formula	symmetry	case	method	substitution energy [eV]
MgScZr2C	P4/mmm, #123	Mn_Mg center, 1/8 substitution	HSE06	0.1
D03 Fe3Ga	Fm-3m	In substituting for Fe (next to 4 Fe and 4 Ga), 1 in 24	PBEsol	1.6